Computed values

rhombohedral SrHf4(PO4)6 (#148) / r²SCAN / m*_DOS (electrons): 8.1 m_0 / electron effective density of states (Nc) at 300 K: 5.8e+20 cm^-3 / spacing of the two lowest CBs: 0.12 eV / effective mass of a hole (m*h): 21 m_0 / density-of-states mass md* for holes: 20 m_0 / NV (300 K): 2.3e+21 cm^-3
trigonal KPdAlF6 (#149) / r²SCAN / m*_DOS (electrons): 19 m_0 / electron effective density of states (Nc) at 300 K: 2.1e+21 cm^-3 / separation between the lowest conduction band and the next one of the same spin: 0.03 eV / effective mass of a hole (m*h): 42 m_0 / density-of-states mass md* for holes: 23 m_0 / NV (300 K): 2.8e+21 cm^-3
orthorhombic Ce4O3Cl4 (#25) / r2SCAN+U / m*_DOS (electrons): 2.0 m_0 / electron effective density of states (Nc) at 300 K: 6.9e+19 cm^-3 / separation between the lowest conduction band and the next one of the same spin: 0.13 eV / spin splitting between the conduction band edges: 0.28 eV / effective mass of a hole (m*h): 4.4 m_0 / density-of-states mass md* for holes: 3.0 m_0
NaNi2IO6 (R3) / r2SCAN+U / m*_DOS (electrons): 0.45 m_0 / electron effective density of states (Nc) at 300 K: 7.6e+18 cm^-3 / separation between the lowest conduction band and the next one of the same spin: 1.38 eV / spin splitting between the conduction band edges: 0.01 eV / effective mass of a hole (m*h): 15 m_0 / density-of-states mass md* for holes: 12 m_0
Tl2HgBe2F8 (R-3m) / r2SCAN+rVV10 / m*_DOS (electrons): 2.8 m_0 / electron effective density of states (Nc) at 300 K: 1.2e+20 cm^-3 / spacing of the two lowest CBs: 2.90 eV / effective mass of a hole (m*h): 4.0 m_0 / density-of-states mass md* for holes: 9.9 m_0 / NV (300 K): 7.9e+20 cm^-3
Sr2HfO4 (I41/acd) / r²SCAN / m*_DOS (electrons): 0.43 m_0 / electron effective density of states (Nc) at 300 K: 7.1e+18 cm^-3 / spacing of the two lowest CBs: 0.10 eV / effective mass of a hole (m*h): 4.4 m_0 / density-of-states mass md* for holes: 10 m_0 / NV (300 K): 8.1e+20 cm^-3
triclinic C8H15FN6O4S (#2) / r2SCAN+rVV10 / m*_DOS (electrons): 7.0 m_0 / electron effective density of states (Nc) at 300 K: 4.6e+20 cm^-3 / spacing of the two lowest CBs: 0.25 eV / effective mass of a hole (m*h): 13 m_0 / density-of-states mass md* for holes: 11 m_0 / NV (300 K): 9.3e+20 cm^-3
rhombohedral CsGeCl3 / r2SCAN+rVV10 / m*_DOS (electrons): 1.1 m_0 / electron effective density of states (Nc) at 300 K: 2.8e+19 cm^-3 / spacing of the two lowest CBs: 0.00 eV / effective mass of a hole (m*h): 0.25 m_0 / density-of-states mass md* for holes: 0.24 m_0 / NV (300 K): 3e+18 cm^-3